Compound & Space group & Method & Result \\
\hline
Ba2TiSiP4 & Cmc21 & DFT-r2SCAN & atomic volume 26.9 Å3/atom \\
Be$_{2}$B$_{6}$O$_{11}$ & P$\bar{1}$ & DFT-PBEsol & magnetic moment per atom 0.00 μ_B/atom \\